First-principles data

Q: What does MACE-MPA-0+D3(BJ) (machine-learned potential) give for Sr2TeBr2 (space group R-3m) (uniaxial strain ε = +2.25% along [0001]) (remark: without LO-TO splitting)?
A: The top optical phonon is 152 cm⁻¹.

Task: estimate the SevenNet-l3i5 (machine-learned potential) result for W3Cr (space group Fm-3m) (remark: without LO-TO splitting).
Answer: top optical phonon 147 cm⁻¹

Task: estimate the MACE-MPA-0 (machine-learned potential) result for Ag2TeI4 (space group I4/m) (+1.6% isotropic strain within the (100) plane) (remark: without LO-TO splitting).
Answer: top optical phonon 130 cm⁻¹

Task: estimate the r2SCAN result for NbPtAl2 (space group P4/mmm) (uniaxial strain ε = -0.75% along [001]) (remark: without LO-TO splitting).
Answer: top optical phonon 342 cm⁻¹

Task: estimate the PBEsol result for Mg2YAs2 (space group P-3m1) (remark: without LO-TO splitting).
Answer: top optical phonon 286 cm⁻¹

Q: What does PBEsol give for ZrTiMoN3 (space group Imm2) (remark: without LO-TO splitting)?
A: The top optical phonon is 562 cm⁻¹.

Task: estimate the PET-OMAD-S (machine-learned potential) result for ordered Sc4ZrZn0.5Hg0.5 (space group I4/mmm) (uniaxial strain ε = -1% along [110]) (remark: without LO-TO splitting).
Answer: top optical phonon 211 cm⁻¹

Task: estimate the PET-OMAD-S (machine-learned potential) result for TiRuPtAl (space group P4mm) (remark: without LO-TO splitting).
Answer: top optical phonon 388 cm⁻¹